Computed values

When monoclinic LiBe<sub>2</sub>H<sub>5</sub> (P2<sub>1</sub>, #4) is calculated with DFT-PBE, the formation energy from the elements is -0.13 eV/atom.

We ran r2SCANh on tetragonal Na<sub>4</sub>SiS<sub>4</sub> (P-42<sub>1</sub>c, #114) and found that its formation energy from the elements is -1.28 eV/atom.

We ran r2SCAN+rVV10 on monoclinic TcBr<sub>4</sub> (P2/m, #10) and found that its formation energy from the elements is -0.52 eV/atom.

When cubic RaTiO<sub>3</sub> (Pm-3m, #221) is calculated with r2SCANh, the formation energy from the elements is -3.28 eV/atom.

When cristobalite-like BAsO<sub>4</sub> is calculated with DFT-PBE, the formation energy from the elements is -1.67 eV/atom.

We ran r2SCAN+rVV10 on tetragonal Tl<sub>2</sub>MoCl<sub>6</sub> (I4/mmm, #139) and found that its formation energy from the elements is -1.27 eV/atom.

We ran DFT-PBE on ZrVF6 (Fm-3m) and found that its formation energy from the elements is -3.30 eV/atom.

We ran DFT (r2SCAN) on triclinic NaCoGeO<sub>4</sub> (P-1, #2) (nonmagnetic calculation) and found that its formation energy from the elements is -1.73 eV/atom.

When orthorhombic CsNaFeO<sub>3</sub> (Cmcm, #63) is calculated with r2SCAN+U, the formation energy from the elements is -1.57 eV/atom.

We ran rev-vdW-DF2 on HgGaCl4 (P-1) and found that its formation energy from the elements is -1.06 eV/atom.

We ran DFT (r2SCAN) on RbNa2BO3 (Pmmn) and found that its formation energy from the elements is -1.94 eV/atom.

When monoclinic Sc<sub>2</sub>NiSi (P2<sub>1</sub>/m, #11) is calculated with DFT-PBE, the formation energy from the elements is -0.70 eV/atom.

When rhombohedral Hf<sub>3</sub>Ni<sub>4</sub>Os<sub>3</sub>B<sub>2</sub> (R3m, #160) is calculated with DFT (r2SCAN), the formation energy from the elements is -0.37 eV/atom.

We ran DFT (r2SCAN) on tetragonal CeIrIn<sub>5</sub> (P4/mmm, #123) and found that its formation energy from the elements is -0.52 eV/atom.

We ran r2SCAN+U+rVV10 on monoclinic LiAg<sub>8</sub>Ti<sub>4</sub>Cl<sub>24</sub> (C2/m, #12) and found that its formation energy from the elements is -1.25 eV/atom.

We ran r2SCANh on tetragonal CuBS<sub>2</sub> (P-4m2, #115) and found that its formation energy from the elements is -0.38 eV/atom.